{"formula": "calcium lead bromide Ca₂PbBr₆", "case": "V(Ca)× in a sheet, cell size N_atoms = 27", "xc": "HSE06", "ionization potential (IP) [eV]": 7.69}
{"formula": "strontium calcium silicide SrCaSi", "sg": "#216", "case": "(110) surface plane, film thickness 5.2 Å", "xc": "vdW-DF-C09", "ionization potential (IP) [eV]": 2.09}
{"formula": "nickel gallium fluoride NiGaF₆", "sg": "#148", "case": "(101̄0) surface plane, film thickness 7.1 Å", "xc": "BEEF-vdW", "ionization potential (IP) [eV]": 9.29}
{"formula": "GeTe (germanium telluride)", "case": "Se(Te) in a sheet, Se doping level: 6.25%", "xc": "HSE06", "remark": "doubtful", "ionization potential (IP) [eV]": 5.82}
{"formula": "B2NP", "sg": "Pmc21", "case": "(110) surface, 10.0 Å film", "xc": "HSE12", "ionization potential (IP) [eV]": 5.82}
{"formula": "(010) Cs₂OsO₂F₄ surface", "sg": "#12", "case": "film thickness 12.6 Å", "xc": "r²SCAN", "ionization potential (IP) [eV]": 5.06}
{"formula": "potassium silver telluride KAg₃Te₂", "sg": "#12", "case": "(100) surface plane, film thickness 15.7 Å", "xc": "TM", "ionization potential (IP) [eV]": 3.96}
{"formula": "(110) B2 cesium hydride surface", "case": "film thickness 13.1 Å", "xc": "HSE06", "ionization potential (IP) [eV]": 3.43}
{"formula": "BaSe₃ (barium triselenide)", "sg": "#63", "case": "(001) surface plane, film thickness 5.8 Å", "xc": "vdW-DF3-opt1", "ionization potential (IP) [eV]": 4.92}
{"formula": "RhPoBr", "sg": "#12", "case": "2D sheet, 1 monolayer", "xc": "r²SCAN+rVV10", "ionization potential (IP) [eV]": 5.29}
{"formula": "(100) Ba₂Ca₂SbBiS surface", "sg": "#107", "case": "film thickness 13.0 Å", "xc": "mBEEF", "ionization potential (IP) [eV]": 2.86}
{"formula": "MgCd2Se2Te", "sg": "P3m1", "case": "(11-20) surface, 4.4 Å film", "xc": "HSE06", "ionization potential (IP) [eV]": 6.37}
{"formula": "(001) AgBS₂ surface", "sg": "#15", "case": "film thickness 6.9 Å", "xc": "r²SCAN", "ionization potential (IP) [eV]": 6.30}
{"formula": "(010) arsenopyrite-type FeAsSe surface", "case": "film thickness 5.8 Å", "xc": "HISS", "ionization potential (IP) [eV]": 5.15}
{"formula": "HfSn₂S₄Se₂", "sg": "#12", "case": "2D sheet, 3-layer stack", "xc": "BEEF-vdW", "ionization potential (IP) [eV]": 6.37}
{"formula": "(112̄0) CsScGeBr₆ surface", "sg": "#149", "case": "film thickness 14.0 Å", "xc": "PBEsol", "ionization potential (IP) [eV]": 6.35}
{"formula": "Sc₂Se₃ (scandium(III) selenide)", "sg": "#70", "case": "(010) surface plane, film thickness 5.4 Å", "xc": "PBEsol", "ionization potential (IP) [eV]": 5.53}
{"formula": "YSc2N3", "sg": "P4/nmm", "case": "(001) surface, 13.8 Å film", "xc": "HLE16", "ionization potential (IP) [eV]": 3.27}
{"formula": "lanthanum platinum arsenide LaPtAs", "sg": "#109", "case": "(110) surface plane, film thickness 5.9 Å", "xc": "PBEsol", "ionization potential (IP) [eV]": 3.68}
{"formula": "tantalum molybdenum oxide TaMoO₄", "sg": "#109", "case": "(100) surface plane, film thickness 6.9 Å", "xc": "HISS", "ionization potential (IP) [eV]": 5.46}
{"formula": "potassium sodium zinc oxide KNaZnO₂", "sg": "#15", "case": "(001) surface plane, film thickness 8.9 Å", "xc": "HSE06", "ionization potential (IP) [eV]": 4.50}
{"formula": "Pt4S3Se5", "case": "sheet", "xc": "HISS", "remark": "doubtful", "ionization potential (IP) [eV]": 6.39}
{"formula": "beryllium zinc sulfide BeZn₄S₅", "sg": "#119", "case": "(100) surface plane, film thickness 5.6 Å", "xc": "PBEsol", "ionization potential (IP) [eV]": 5.95}
{"formula": "(112̄0) Ba₂CdZnO₂S₂ surface", "sg": "#156", "case": "film thickness 10.2 Å", "xc": "HISS", "ionization potential (IP) [eV]": 5.49}